Calculated properties

When the aqueous cleavage of the Si-O bond of Si(OH)2-O in the ring Si(OH)2O(SiH2O)3 (a cluster model of SiO2) by two HF (3 further explicit waters, etchant at 1 mol/L, its parts already together, associative path) is calculated with r²SCAN-D4/SMD//B3LYP-D4 (remark: this method missed its lab check; in ωB97M-V/SMD it lies below a neighboring minimum, so is no barrier from that side), the Gibbs energy of the second transition state relative to the separated reactants (H transfer, 25 °C) is 22.5 kJ/mol. We ran rev-vdW-DF2 on adsorbed SiHCl₃ on Si-terminated Mo₃Si(110) carrying 8.9 pre-adsorbed Cl per nm² (slab cell with a surface area of 1.35 nm²) (remark: this method missed its lab check on clean surfaces) and found that its adsorption energy (negative if bound) is -0.30 eV. When a nearest-neighbor Sn_C–Mg_C pair in diamond (carbon) (charge -1, spin 1/2, about C1 symmetry, nucleus: Sn with 6 C at 1.99 to 2.31 Å and 1 Mg at 2.30 Å, part of the defect, 3.47 Å from the atom with the most spin) is calculated with r²SCAN on HSE06 geometries (remark: the isotropic part lacks core polarization), the isotropic ¹¹⁹Sn hyperfine coupling a is -72.5 MHz and the axial ¹¹⁹Sn hyperfine coupling b (A∥ = a + 2b) is -7.85 MHz. When the reaction (CH₃)₂NNH₂* → N(CH₃)₂* + NH₂* on Ir(111) precovered with 3.1 acac per nm² (1.61 nm² cell, acac: acetylacetonate) is calculated with optB88-vdW//rev-vdW-DF2 (remark: the same calculation in rev-vdW-DF2 missed its lab check on clean surfaces' barriers; the layer has a lower arrangement that the search missed; the layer rearranges into a higher form than its reference, and a lower one may exist; the search may have missed a lower arrangement of the layer; any barrier to entering the layer is left out), the energy of the transition state relative to the gas-phase reactant is -0.14 eV. When the reaction Si-O + CH3OH → Si-OCH3 + H-O of one molecule with one Si-O bond in amorphous-phase La₂Si₂O₇ (for one 1.62 Å Si–O bond chosen for a low-energy transition state, attacked Si bonded to 4 O, leaving O bonded to 1 Si and 2 La at 85° and 125° to that bond) is calculated with r²SCAN on r²SCAN+rVV10 geometries (remark: not checked against measurements; a learned potential made the glass; other bonds change too; the search is unsure in glasses with a metal), the energy of the molecule beside the bond before it reacts (relative to the free gas and the empty glass) is -0.60 eV. We ran HSE06 hybrid DFT on a Cu_La center in A-type lanthana (remark: this method missed its lab check on levels) and found that its zero phonon line (electron capture at charge -1) is 2.76 eV, its relaxation energy (electron capture at charge -1) is 2.14 eV, its mean phonon energy (electron capture at charge -1) is 42 meV, its lower bound on the Huang Rhys factor (electron capture at charge -1) is 50.6 and its classical barrier to nonradiative capture (electron capture at charge -1) is 0.04 eV. We ran RPBE on a single Na adatom on the Ta(110) surface (remark: the same calculation in r2SCAN+rVV10 missed its lab check on barriers) and found that its hopping diffusion barrier in the easiest direction is 0.033 eV. When an In atom (neighbours O at 2.04, 2.12, 2.15 and 2.30 Å; H at 1.81 Å; nearest metal Ga at 3.25 Å; 1.81 Å from the defect) at interstitial H (charge -1; as H on metal; nearest metals In at 1.8 Å, In at 1.9 Å, Ga at 2.6 Å, Ga at 3.0 Å and Ga at 3.1 Å) in amorphous indium-gallium oxide (1:2 In:Ga) is calculated with r²SCAN ΔSCF (remark: not checked against measurements; a learned potential made the glass; usually not the lowest form at this charge; includes a lasting rearrangement of the glass; without the cell's charged background, about 0.2 eV higher per unit of positive charge), the core-level In 3d binding-energy shift (relative to its element's mean in the defect-free film) is 0.08 eV. We ran harmonic transition-state theory on r²SCAN+rVV10//rev-vdW-DF2 on the reaction Ta(CH3)3(NH3)Cl2* → Ta(CH3)3(NH2)Cl2* + H* on N-terminated ε-TaN(10-11) (remark: the same calculation in rev-vdW-DF2 missed its lab check on barriers; the barrier may be far too high, as the path may not begin at the reactant's lowest pose; only an estimate, as no saddle converged; further bonds break past the saddle) and found that its log10 of the forward rate constant in s⁻¹ (200 °C) is 1.2, its log10 of the forward rate constant in s⁻¹ (300 °C) is 3.4 and its log10 of the forward rate constant in s⁻¹ (400 °C) is 5.0. We ran r2SCAN meta-GGA on an O atom (bonded to 3 In and 1 Ga; to 3 In without the defect; 3.04 Å from the defect) at an O vacancy with one H 4.3 Å away (charge +1; as H on metal; the missing O was bonded to 3 Ga and 1 Zn; the metals nearest to the vacant site are Ga at 2.1 Å, Zn at 2.2 Å, Ga at 2.4 Å, Ga at 2.5 Å and Ga at 3.1 Å) in amorphous InGaZnO₄ with a low mass density of 5.53 g cm⁻³ (remark: such values missed their lab check; a learned potential made the glass; the structure isn't a minimum in HSE06) and found that its quadrupole coupling C_Q of ¹⁷O is 2.26 MHz and its field-gradient asymmetry η is 0.64. When a nearest-neighbor Hᵢ–Ta_Hf pair in ordered Hf₀.₅Zr₀.₅O₂ in Pc, #7 (spin-polarized, total moment 0 μB at charge state +2 and 1 μB at charge state +1) is calculated with DD-r²SCAN (remark: one charge is never the lowest (negative U); the pair isn't bound at some charges), the transition level above valence band (+2/+1) is 4.79 eV and the transition level below conduction band (+2/+1) is 1.54 eV. We ran a mean-field microkinetic model on RPBE//rev-vdW-DF2 (worse than guessing on published processes) on thermal ALD of CuAl on Al/Cu-terminated η2-CuAl(001) (axes b < c < a) from Cu(P(CH3)3)Cp, then Al(CH3)3, then H2 (doses: 10 Pa for 2 s then 100 Pa for 10 s then 100 Pa for 10 s, with 5 s purges) (remark: this model missed its lab check; the precursor already loosens a ligand as it lands; the model has no sink for the precursor's carbon, so any that stays limits growth; saturation is unsure, as dense layers rebuild the surface; no growth of CuAl; that may be false, as this functional puts deposition too far uphill) and found that its net Al growth per cycle (100 °C) is 0.00 atoms/nm² and its net Cu growth per cycle (100 °C) is 0.00 atoms/nm². When one N2 molecule in amorphous SiOₓ with x = 1.75 (modelled as Si40O70) (at one cell's bottleneck, in a ring of 7 Si and 7 O atoms, centred 1.9 Å from the nearest atom of the undisturbed glass, closest contact N to O 2.51 Å) is calculated with transition-state theory on r²SCAN+rVV10 (remark: not checked against measurements; the glass is a bond-switching model; uncertain by an order of magnitude or more; a real film may be far more permeable), the log10 of the permeability in mol/(m s Pa) (that cell's, dilute gas, 25 °C) is -36.6, the log10 of the permeability in mol/(m s Pa) (that cell's, dilute gas, 200 °C) is -28.7, the log10 of the permeability in mol/(m s Pa) (that cell's, dilute gas, 400 °C) is -24.7 and the log10 of the permeability in mol/(m s Pa) (that cell's, dilute gas, 900 °C) is -20.5. When an In atom (bonded to 5 O at 2.06 to 2.23 Å) in amorphous phase of In-Ga-Zn-O with 5:1:6 cation stoichiometry (no defects, quench #7) is calculated with HSE06 on r²SCAN geometries (remark: such values missed their lab check, which had only other elements; a learned potential made the glass), the quadrupole coupling C_Q of ¹¹⁵In is -153 MHz. When Zr–O bond cleavage in Zr(OH)₃-OZr(OH)₃ (a cluster model of ZrO₂) by H₃PO₄ in aqueous solution (no extra explicit H2O, [etchant] = 1 M, pathway where the new group coordinates to the metal first) is calculated with LC-ωPBE-D3(BJ)/SMD//B3LYP-D4 (remark: this method missed its lab check; includes the metal's uptake of water; the metal may hold too few waters; forms with a further bridge, which can be much lower, were left out), the Gibbs energy of the fourth intermediate relative to the separated reactants (with the bond whole and a new group other than water on the metal, 25 °C) is -80.5 kJ/mol, the Gibbs energy of the fifth transition state relative to the separated reactants (Zr-O breaks, 25 °C) is -41.3 kJ/mol and the Gibbs energy of the product complex relative to the separated reactants (25 °C) is -47.5 kJ/mol. When a Ti_Hf center in o-hafnia in Pca2₁, #29 (charge -1, spin 1/2, about C1 symmetry, nucleus: Hf with 7 O at 2.05 to 2.29 Å, 3.37 Å from the atom with the most spin) is calculated with HSE06 hybrid DFT (remark: hardly checked against measurements for such a metal; the electron may be partly the host's own; the isotropic part lacks core polarization), the principal ¹⁷⁷Hf hyperfine value (smallest in size) is 6.85 MHz, the principal ¹⁷⁷Hf hyperfine value (middle in size) is 7.31 MHz and the principal ¹⁷⁷Hf hyperfine value (largest in size) is 7.62 MHz. We ran r2SCAN meta-GGA on an O atom (bonded to 2 In and 1 Zn; 3.50 Å from the defect) at an O vacancy (charge +2; the missing O was bonded to 4 In; nearest metals In at 2.4 Å, In at 2.5 Å, In at 2.5 Å, In at 2.7 Å and Zn at 3.5 Å) in amorphous In-Zn oxide (In:Zn = 2:1) (remark: not checked against measurements; a learned potential made the glass; without the cell's charged background, about 0.2 eV higher per unit of positive charge; with the core hole its sign may differ) and found that its initial-state O 1s binding-energy shift (relative to its element's mean in the defect-free film) is -0.01 eV and its initial-state O 1s binding-energy shift (relative to the same atom without the defect) is -0.03 eV. When aqueous silicon–hydrogen bond oxidation in the Si(SiH₃)₃–H cluster model of Si with H₂O₂ as the oxidizer (c(etchant) = 1 mol dm⁻³, one-step oxidation, no extra explicit water molecules) is calculated with ωB97M-V/C-PCM//B3LYP-D4 (remark: this method missed its lab check; a closed shell was kept, though an open one is lower; probably too high, as this functional overestimates saddles with a long O-O bond), the Gibbs energy of the transition state relative to the separated reactants (Si-O forms, H-O forms, Si-H breaks, O-O breaks and H transfer, 25 °C) is 189.7 kJ/mol. When a nearest-neighbor Liᵢ–Mg_Si pair in α-quartz silicon dioxide in P3₂21, #154 (total spin moment of 1 μB in the +2 charge state and 2 μB in the +1 charge state, with a metastable structure in the +1 charge state) is calculated with DD-r²SCAN (remark: it has rearranged away from the named sites; the same atoms are lower as another defect; a lower electronic state was found; such values missed their lab check), the vertical emission energy if radiative (electron capture at charge +2) is 2.87 eV, the vertical photoionization energy (electron release from charge +1) is 10.06 eV, the vertical emission energy if radiative (hole capture at charge +1) is 0.52 eV and the vertical photoionization energy (hole release from charge +2) is 7.71 eV. When a C atom (in C6H14AlO2; bonded to H, O and 2 C; one of 2 alike) of the adsorbed product of the step O-H* + Al(OiPr)3 → O-Al(OiPr)2* + iPrOH on surface-hydroxylated (0001) α-Al₂O₃ (areal density of bridging OH = 15.3 nm⁻²) (adsorbed at a surface density of 0.73 × 10¹⁴ per cm²) is calculated with HSE06 ΔSCF on r²SCAN+rVV10 geometries (remark: its lab check passed, but had no case like this; the product may have lower forms), the core-level C 1s binding energy (from the vacuum level of the adsorbate-free surface, calibrated to one measured line) is 290.20 eV. We ran HSE06 hybrid DFT on a nearest-neighbor V_As–Mg_Ga pair in zinc blende gallium(III) arsenide in F4̄3m, #216 (charge +1, spin 1/2, about C3v symmetry, nucleus: As with 4 Ga at 2.44 to 2.47 Å, 6.01 Å from the atom with the most spin, mean of 3 alike) (remark: this charge is never the stable one; not fully relaxed; the isotropic part lacks core polarization; in a test radical the isotropic part was over 25% off the all-electron value) and found that its principal ⁷⁵As hyperfine value (smallest in size) is 5.72 MHz, its principal ⁷⁵As hyperfine value (middle in size) is 5.87 MHz and its principal ⁷⁵As hyperfine value (largest in size) is 14.2 MHz. When an O atom (neighbours In at 2.17 Å (which has 5 O), In at 2.18 Å (6 O), In at 2.18 Å (5 O), In at 2.29 Å (6 O)) in amorphous indium-gallium oxide (2:1 In:Ga) (quenched sample no. 7, free of defects, convolved with a 1 eV broadening function, energies calibrated on the observed peak of ZnO) is calculated with r²SCAN with half a core hole (remark: not checked against measurements; a learned potential made the glass), the peak cross-section of the O K-edge absorption (1st of 2 peaks) is 1.49 Mb and the peak cross-section of the O K-edge absorption (2nd of 2 peaks) is 1.01 Mb. When an O atom (bonded to 4 In; 3.78 Å from the defect) at an O vacancy holding one H (charge -1; as H on metal; the missing O was bonded to 3 In; nearest metals In at 1.8 Å, In at 2.2 Å, In at 2.2 Å, In at 2.9 Å and In at 3.6 Å) in amorphous In-Ga-Zn oxide (In:Ga:Zn = 10:1:1) is calculated with HSE06 on r²SCAN geometries (remark: such values missed their lab check; a learned potential made the glass; it may ionize in a larger cell; metals trap two of the electrons, and in HSE06 such forms are almost never as stable as charge +1), the quadrupole coupling C_Q of ¹⁷O is 2.35 MHz. We ran DFT (PBEsol) on wurtzite GaN doped with 33.3% Gd on the cation sites (ε = -2% (biaxial), (0001) film, Ga₃₂Gd₁₆N₄₈ SQS supercell, collective wurtzite-to-wurtzite inversion via the layered-hexagonal geometry) and found that its spontaneous polarization (half the charge switched along c) is 117.4 μC/cm². When Mg on Si's site next to interstitial H in β-Si3N4 in P63/m (in its lowest form at each charge) is calculated with r2SCAN meta-GGA (remark: the pair may not be bound; not checked against measurements), the lowest principal value of the elastic dipole (positive if it expands the crystal) (charge -3, Fermi level at the valence band top) is 18.4 eV, the middle principal value of the elastic dipole (positive if it expands the crystal) (charge -3, Fermi level at the valence band top) is 23.1 eV and the highest principal value of the elastic dipole (positive if it expands the crystal) (charge -3, Fermi level at the valence band top) is 28.3 eV. When Pt migration by the vacancy mechanism in Hf in P63/mmc (on Hf's site, paired with a vacancy of Hf) is calculated with optB86b-vdW on r²SCAN geometries (remark: not checked against measurements), the migration barrier (within the (001) plane) is 0.81 eV, the upper bound on the migration barrier (in all three dimensions) is 0.85 eV, the top of the highest hop in which the guest moves (above the lowest guest-vacancy pair) is 0.81 eV and the solute-vacancy binding energy (positive if they attract) is 0.09 eV. When a free-standing rutile (P42/mnm) SnO₂(110) slab with 6 cation layers (2 × 1 lateral supercell, no passivation, Zn_Sn ×1 and V_O ×1 per 43 Å² cell, dopants in the mid-slab layers) is calculated with one-shot HSE06 on r²SCAN+rVV10 orbitals and geometries (remark: not checked against measurements; the k-mesh can miss a band edge), the ionisation energy (mean of both faces) is 8.62 eV, the electron affinity (mean of both faces) is 6.39 eV and the calculated band gap (counting any surface states) is 2.2 eV. We ran detailed balance with unit sticking on r²SCAN+rVV10//rev-vdW-DF2 on CH2CHNH2 adsorbed on Al-terminated Ni2Al3(10-11) (remark: the same calculation in rev-vdW-DF2 missed its lab check on binding energies) and found that its log10 of the desorption rate constant in s⁻¹ (200 °C) is -7.4, its log10 of the desorption rate constant in s⁻¹ (300 °C) is -2.9 and its log10 of the desorption rate constant in s⁻¹ (400 °C) is 0.3. When aqueous-phase [La(C₆H₅O₂)(H₂O)₇]2+ (dodecahedral, singlet, ligand bound by 1 phenolic O, protonated at phenolic O; ligand, in any protonation state: catecholate) is calculated with B3LYP-D4/C-PCM with 12 explicit outer waters, the mean bond length from La to the ligand's phenolic O is 2.425 Å, the mean bond length from La to water is 2.675 Å, the number of hydrogen bonds donated to the outer waters is 12 and the number of hydrogen bonds accepted from the outer waters is 7. When the band of the skeletal bend at Mo bonded to five F and three Rh (mixed with the skeletal bend at Rh bonded to F and 9 Rh; skeletal bend at Rh bonded to F, Mo and 9 Rh; the lower in wavenumber of 2 such; one mode per cell) at the reacting site after the step MoF6 → MoF5* + F* on clean (111) surface of rhodium (1.0 nm² per periodic cell) is calculated with DFT (PBEsol) (remark: such values missed their lab check in r2SCAN+rVV10; the product may have lower forms), the harmonic wavenumber is 274 cm-1. We ran HSE06 ΔSCF on r²SCAN geometries on a nearest-neighbor Sn_In–P_In pair in ZB indium(III) phosphide (charge +1, atom: In with 4 P at 2.54 to 2.62 Å, 4.1 Å from the defect) (remark: such values missed their lab check, which had only other elements; one k-point can split like atoms by about 0.3 eV) and found that its core-level In 3d binding-energy shift (relative to the perfect crystal) is 0.40 eV. When an O vacancy near the Al₂O₃/In-terminated InAs(001) interface (0.4 Å into the amorphous Al2O3 from interface 1, the upper cation-terminated (001) face of InAs against Al2O3, total charge 0, reaction: the O vacancy + H2 → 2 H on its cations) is calculated with HSE06 hybrid DFT (remark: one path at one site in one model; the H2 is bound to the site; an end point may not be fully relaxed; may include a change elsewhere in the stack; not checked against measurements), the energy of the transition state relative to the neutral site alone and H2 in the gas is 0.66 eV and the energy of the final state relative to the neutral site alone and H2 in the gas is -0.31 eV.